First-principles data

| Compound | Symmetry | Case | lab value | Method | Remark | Result |
|---|---|---|---|---|---|---|
| MgLa₂GaN | P4/mmm | - | - | HISS | - | computed E_gap 0.00 eV |
| TiPtS2Se2 | P-3m1 | at 3 GPa | - | BEEF-vdW | - | volume per atom 19.9 A^3/atom |
| Sr₂Ca₂Mg₂P₂BiSb | Cm | - | - | HSE06 | - | directionally averaged hole effective mass (harmonic mean) 0.385 m_0; arithmetic mean of the Voigt and Reuss shear moduli 26.39 GPa; Young's modulus E in the Hill approximation 65.22 GPa; highest Γ-point phonon frequency of the simulation cell 303.1 cm-1; E_mix (ref. SrCaMgPSb and SrCaMgPBi, both Cmc21) 0.745 meV/atom; ν_VRH 0.236 |
| Cr4Te5Se3 | R3 | - | - | r2SCAN+rVV10 | - | N(E) within ~0.4 eV of E_F 0.513 states/eV per atom; spin polarization near the Fermi level 29.53 %; largest local magnetic moment (spin contribution) 3.243 μ_B; E_mix (ref. CrSe₂ and CrTe₂, both Pa3̄) 16.49 meV/atom |
| Rb₃K₃TeS₂Se₃ | R3 | - | - | HSE06 | without LO-TO splitting | highest optical phonon frequency at Γ 373 cm-1 |
| ZnSnCl₆ | R3̄ | - | - | PBEsol | - | wavenumber of the lowest-lying optical phonon at the Brillouin zone centre (negative if imaginary) 63.05 cm-1 |
| MgCu2ZnGa2 | P-3m1 | - | - | PET-MAD-S 1.6 (machine-learned potential) | - | formation energy from the elements -0.09 eV/atom |
| HfZr3P2 | I4mm | - | - | HSE06 | - | formation energy from the elements -1.08 eV/atom |
| KBiSSe | R3m | - | - | HSE06 | - | computed smallest direct gap 2.334 eV |
| ordered PbSe₀.₈Te₀.₂ | R3m | - | - | HSE06 | - | computed smallest direct gap 2.130 eV; directionally averaged hole effective mass (harmonic mean) 0.959 m_0 |
| Li2CdTiO4 | I-4 | - | - | MS-PBEl | - | volume per atom 12.6 A^3/atom |
| B2 ruthenium monoaluminide | - | +1% biaxial strain in the (110) plane | - | r2SCAN | - | N(E) within ~0.2 eV of E_F 0.774 states/eV per atom; mean Fermi velocity ⟨v_F⟩ 5.712 10⁵ m/s; directionally averaged bare plasma frequency 7.913 eV; ρ × λ (directional average) 5.630 10⁻¹⁶ Ω m²; energy difference ΔE with respect to the unstrained lattice 3.488 meV/atom; average in-plane normal stress (+ tensile, − compressive) 4.094 GPa |
| tetragonal yttrium oxide fluoride | - | - | a = 3.91, c = 5.43 Å (γ, tetragonal PbFCl type); YOF (phase not stated): density 5.18 g/cm³ | r2SCAN | - | unit-cell edge length a 3.833 Å; c 5.450 Å; crystal density 5.138 g/cm^3; mean nearest-neighbour distance 2.317 Å; minimum first-shell coordination distance d_min of O 2.236 Å; d_max from O to its first coordination shell 2.236 Å |
| Tl2PtIBr5 | I4mm | - | - | PBEsol | - | directionally averaged hole effective mass (harmonic mean) 0.759 m_0 |
| AgInGeSe₄ | I4̄ | - | - | r2SCAN+D3(BJ) | - | volume per atom 26.0 A^3/atom |
| InGaAlP₃ | P3m1 | +1.5% biaxial strain in the (0001) plane, other dimensions held | - | DD-RSH-CAM | - | computed E_gap 1.80 eV |
| RbKPtC₂ | P3m1 | - | - | PET-MAD-S 1.6 (machine-learned potential) | - | wavenumber of the lowest-lying optical phonon at the Brillouin zone centre (negative if imaginary) 43.98 cm-1 |
| NiBi₂ | C2/m | +2.4% uniaxial strain along [001], other dimensions held | - | r2SCAN | - | N(E) within ~0.2 eV of E_F 0.473 states/eV per atom; energy difference ΔE with respect to the unstrained lattice 2.754 meV/atom; uniaxial normal stress (compression negative) 1.492 GPa |
| tetragonal yttrium disilicide | - | - | - | HSE06 | - | wavenumber of the lowest-lying optical phonon at the Brillouin zone centre (negative if imaginary) 106.8 cm-1 |
| ordered Ba₀.₅Sr₀.₅Ge₂P₂ | P2/m | - | - | r2SCAN+rVV10 | - | formation energy from the elements -0.46 eV/atom |
| TaSi | Pnma | - | - | PBEsol | - | formation energy from the elements -0.47 eV/atom |
| NbTi3Sb2P2 | P3m1 | +3% uniaxial strain along [0001], other dimensions held | - | HSE06 | - | N(E) within ~0.2 eV of E_F 0.338 states/eV per atom; energy difference ΔE with respect to the unstrained lattice 10.27 meV/atom; uniaxial normal stress (compression negative) 5.986 GPa |
| MgZn5Te6 | P3m1 | -1.6% biaxial strain in the (10-10) plane | - | PBEsol | - | volume per atom 28.2 A^3/atom |
| Sr₂CN₂F₂ | P3̄m1 | - | - | HSE06 | - | computed smallest direct gap 4.974 eV |